Computed values

trigonal Np1 O6 Sr1 Ti1 in P-31c
functional: r2SCAN+U
average volume per atom: 14.8 Å3/atom

orthorhombic ordered FrBr0.8Cl0.2 in Immm
functional: r2SCAN+rVV10
formation energy: -1.99 eV per atom